First-principles data

A Pb atom occupying a Sb lattice site (site 2 of 3) in orthorhombic AuPd₃La₂Sb₄ in C222, orthorhombic (1 in 12) was studied in r²SCAN, where its density of states within about 0.4 eV of the Fermi level equals 0.369 states/eV per atom.
Ag substituting for Au (7-fold site) in Au4Sn2Sb in P21/m (1 in 16) was studied in r²SCAN, where its density of states within about 0.4 eV of the Fermi level equals 0.400 states/eV per atom.
Within HISS, Zr3N in R-3c is found to have a density of states within about 0.4 eV of the Fermi level of 0.540 states/eV per atom.
Within HSEsol, a Cd atom occupying a Sn lattice site in cubic SnTa₃ in Pm3̄n, cubic (25% Cd) is found to have a density of states within about 0.4 eV of the Fermi level of 0.901 states/eV per atom.
Within LDA, monoclinic Nb₂Ta₂C₅ in Cm, monoclinic is found to have a density of states within about 0.4 eV of the Fermi level of 0.388 states/eV per atom.
Within r²SCAN, tetragonal AlFrGe in P4/nmm, tetragonal (remark: doubtful) is found to have a density of states within about 0.4 eV of the Fermi level of 0.142 states/eV per atom.
Within r²SCAN, Ir3Sn7 in Im-3m is found to have a density of states within about 0.4 eV of the Fermi level of 0.236 states/eV per atom.
Within GGA-PBEsol, a neutral Zn antisite on the Mg site (next to 2 Ba, 9 Mg and 1 Zn) in triclinic ZnMg₁₁Ba in P1̄, triclinic (26-atom cell) is found to have a density of states within about 0.4 eV of the Fermi level of 0.462 states/eV per atom.